Calculated properties

According to r²SCAN+rVV10, In<sub>4</sub>Se<sub>3</sub> (space group R-3m) has a magnetic moment of 0.00 μB/atom.
At the HSE level, SrS<sub>2</sub>O<sub>7</sub> (space group Pa-3) shows a calculated smallest direct gap of 7.37 eV.